DFT results

At the PBE0 level, BaPb₂F₆ [#143] (no spin) shows a formation enthalpy of -2.93 eV atom⁻¹.